First-principles data

compound	symmetry	case	functional	remark	result	experiment
InBiS3	Pnma, no. 62	vacancy on the indium sublattice (V_In), in the growth that favours it most	r2SCAN+rVV10 with HSE06 band edges	further charges may be stable	defect formation energy at mid-gap 1.72 eV	-
Li2CN2 (dilithium cyanamide)	I4/mmm, no. 139	substitutional copper impurity at the lithium site (Cu_Li)	r2SCAN with HSE06 band edges	-	number of unpaired electrons (q = +1) 1; number of unpaired electrons (q = 0) 0.00	-
Sc0.5Y0.5AlO3	Pnma, no. 62	random substitutional alloy	r²SCAN	-	ΔEf -3.58 eV atom⁻¹	-
M'-yttrium orthotantalate	P2/c, no. 13	(010) facet, terminated by 2 O, with Y beneath	r²SCAN	-	Δz of surface O (positive away from the slab center) -0.01 Å	-
Sr2.25Ca0.75SiO	Pnma	random alloy	HSE06	-	calculated band gap including spin-orbit coupling 0.64 eV; calculated band gap bowing parameter 0.16 eV	-
ZrMo2O8 (zirconium(IV) molybdate)	C2/m, no. 12	-	r2SCAN+rVV10	-	energy above the convex hull 26 meV atom⁻¹; atomization energy per atom 6.25 eV atom⁻¹; density 4.35 g/cm^3	ZrMo2O8 (monoclinic, C2/c): density = 4.771 g/cm³ (powder, X-ray density, X-ray diffraction)
BiGaTe	Cm	Bi vacancy, site 2a at 0 0 0	DD-RSH-CAM	-	trap level Et − Ev (+/0) 0.23 eV; trap depth Ec − Et (+/0) 1.37 eV; trap level Et − Ev (0/-) 1.01 eV; trap depth Ec − Et (0/-) 0.59 eV	-
Al2Ca5Sb6	Pbam, no. 55	interstitial hydrogen atom (H_i)	r2SCAN+rVV10 with HSE06 band edges	further charges may be stable	trap level Et − Ev (+/-) 0.08 eV; trap depth Ec − Et (+/-) 0.55 eV	-
diamond (carbon)	-	boron-phosphorus pair (B_C–P_C)	HSE06	-	pairing energy for B_C^{-} + P_C^{+} -> (B_C–P_C)^{0} (positive if bound) 0.90 eV	-
perovskite barium zirconium trisulfide	-	(010) facet, S-terminated, with Zr beneath and, on the other side, BaS-terminated, with S beneath	r2SCAN+rVV10	-	avg. surface energy γs 0.75 J/m^2; energy of occupied surface states above the valence band maximum 0.96 eV; mean surface stress (fxx + fyy)/2 (tension positive) 0.9 N/m	-
Ga2Mo2C	P6_3/mmc, no. 194	(10-12) facet, Mo-terminated, with Ga beneath	r²SCAN	-	vacuum work function 3.94 eV	-
GeSiS3	P2_1/c, no. 14	substitutional nitrogen impurity at the sulfur site (N_S), site 4e at 0.22 0.53 0.44, in the growth that favours it most	r2SCAN+rVV10 with HSE06 band edges	-	defect formation energy at mid-gap 1.44 eV	-
wurtzite aluminium nitride	P6_3mc, no. 186	lithium-lithium pair (Li_Al–Li_Al)	HSE06	the host may rearrange around Li_Al–Li_Al(0); Li_Al–Li_Al can rearrange into a lower defect; shallow levels aren't counted	highest stable charge state 0 e	-
ZnCdS2	Pmc2_1, no. 26	vacancy on the zinc sublattice (V_Zn), in the growth that favours it most	r2SCAN with HSE06 band edges	further charges may be stable	defect formation energy at mid-gap 1.73 eV	-
RbH2PO3 (rubidium dihydrogen phosphite)	P2_1/c, no. 14	(011) facet, H-terminated, with H and O beneath, from the bulk band edges	HSE06	-	valence band maximum below the vacuum level 7.57 eV	-
3C-SiC	F-43m	B on Si's site next to O on C's site	r²SCAN	-	minimum computed energy of the pair at 3.61 Å relative to the pair at its shortest separation (total charge +1) 1.63 eV	-